DFT results

formula & space group & system & method & remark & initial-state chemical shift of the molybdenum 3d binding energy for one atom 3.6 Å from the centre of the defect, referenced to the perfect lattice [eV] & initial-state chemical shift of the molybdenum 3d binding energy for one atom 3.7 Å from the centre of the defect, referenced to the perfect lattice [eV] & average change in sulfur 2p binding energy from its perfect-crystal value for 2 atoms 4.1 Å from the defect center (initial-state approximation) [eV] & average change in sulfur 2p binding energy from its perfect-crystal value for 2 atoms 4.2 Å from the defect center (initial-state approximation) [eV] & initial-state chemical shift of the sulfur 2p binding energy for one atom 4.6 Å from the centre of the defect, referenced to the perfect lattice [eV] & initial-state chemical shift of the sulfur 2p binding energy for one atom 4.8 Å from the centre of the defect, referenced to the perfect lattice [eV] \\
\hline
2H-MoS2 & P63/mmc & sulfur vacancy paired with a phosphorus atom occupying a sulfur lattice site, 2H, expt. lattice, -1 charge state & r²SCAN & such values missed their lab check, which had only other elements & -0.46 & -0.68 & -0.33 & -0.39 & -0.33 & -0.39 \\